At the r²SCAN level, the (210) facet of inverse Heusler CoFe₂Si shows a γ_surf of 2.51 J/m2.

At the r²SCAN level, the (013) facet of NiSeS (space group #74) (treated as non-magnetic) shows a γ_surf of 0.53 J/m2.

According to r2SCAN+rVV10, the (0001) facet of ordered Mg₀.₇₅Zn₀.₂₅O (space group #194) has a γ_surf of 1.01 J/m2.

At the r²SCAN level, the (112̄3) facet of Fe₃Mn₃Nb₂Zr₂Si₂ (space group #187) shows a γ_surf of 2.31 J/m2.

At the r²SCAN level, the (010) surface of Pr2NiSn6 (space group Cmmm) (no spin) shows a γ_surf of 0.85 J/m2.

According to r²SCAN, the (311) facet of CuRuTi₂ (space group #123) has a γ_surf of 2.33 J/m2.

At the GGA-PBEsol level, the (221) facet of SnNb₃Ti₅O (space group #20) shows a γ_surf of 2.13 J/m2.

At the r2SCAN+rVV10 level, the (110) facet of In₂Sr₂S₃ (space group #199) shows a γ_surf of 0.59 J/m2.

According to r²SCAN, the (001) facet of CoAsP (space group #61) (treated as non-magnetic) has a γ_surf of 1.12 J/m2.

According to r²SCAN, the (101) surface of Ag15CuGa8B8O32 (space group C2) (remark: may be polar) has a γ_surf of 0.57 J/m2.

At the r²SCAN level, the (110) facet of Mn₆SiB₂ (space group #71) shows a γ_surf of 2.20 J/m2.

At the r²SCAN level, the (011̄2) facet of SnInScZnO₆ (space group #146) shows a γ_surf of 1.39 J/m2.